Simulation summary

## alpha-Rh$_{2}$O$_{3}$(0001) surface, slab: large
the study of adsorption in HSE06+D4 (starting from r²SCAN's structures) results
adsorption energy of H2O by HSE06+D4: -1.04 eV
adsorption energy of NH3 by HSE06+D4: -1.40 eV
adsorption energy of H2O less that of NH3 by HSE06+D4: 0.36 eV

## Ruddlesden-Popper Sr$_{3}$Fe$_{2}$O$_{6}$(0 0 1) surface
the study of adsorption in HSE06+D4 (starting from r²SCAN's structures) results
adsorption energy of H2O by HSE06+D4: -0.83 eV
adsorption energy of NH3 by HSE06+D4: -0.66 eV
adsorption energy of H2O less that of NH3 by HSE06+D4: -0.17 eV

## NiO(1 0 0) surface [Fm$\bar{3}$m]
the study of adsorption in HSE06+D4 (starting from r²SCAN's structures) results
adsorption energy of H2O by HSE06+D4: -0.61 eV
adsorption energy of NH3 by HSE06+D4: -0.80 eV
adsorption energy of H2O less that of NH3 by HSE06+D4: 0.19 eV

## M-type LuTaO4 [C2/c], (010) surface
the study of adsorption in HSE06+D4 (starting from r²SCAN's structures) results
adsorption energy of H2O by HSE06+D4: -0.99 eV

## HfGe$_{2}$O$_{6}$(1 0 1) surface [P4$_{2}$/mnm]
the study of adsorption in HSE06+D4 (starting from r²SCAN's structures) results
adsorption energy of H2O by HSE06+D4: -0.77 eV

## WIr2Zn [P4/mmm], (001) surface, slab: large
the study of adsorption in HSE06+D4 (starting from r²SCAN's structures) results
remark: on one of two sides that nearly tie
adsorption energy of H2O by HSE06+D4: -0.55 eV
adsorption energy of H2O less that of NH3 by HSE06+D4: 0.594 eV

## Zn$_{3}$ScGaO$_{6}$(11$\bar{2}$0) surface [R3m]
the study of adsorption in HSE06+D4 (starting from r²SCAN's structures) results
adsorption energy of H2O by HSE06+D4: -1.52 eV

## Pb$_{2}$PtO$_{6}$(1 0 1) surface [Pnnm]
the study of adsorption in HSE06+D4 (starting from r²SCAN's structures) results
adsorption energy of H2O by HSE06+D4: -1.35 eV
adsorption energy of NH3 by HSE06+D4: -1.71 eV
adsorption energy of H2O less that of NH3 by HSE06+D4: 0.36 eV

## GdTa3O9 [P21/m], (10-2) surface
the study of adsorption in HSE06+D4 (starting from r²SCAN+U's structures) results
adsorption energy of H2O by HSE06+D4: -0.97 eV
adsorption energy of NH3 by HSE06+D4: -1.11 eV
adsorption energy of H2O less that of NH3 by HSE06+D4: 0.15 eV

## Ruddlesden–Popper Sr3Ti2O7 [I4/mmm], (001) surface
the study of adsorption in HSE06+D4 (starting from r²SCAN's structures) results
adsorption energy of H2O by HSE06+D4: -0.93 eV

## GaP(1 1 0) surface, slab: large
the study of adsorption in HSE06+D4 (starting from r²SCAN's structures) results
adsorption energy of H2O by HSE06+D4: -1.05 eV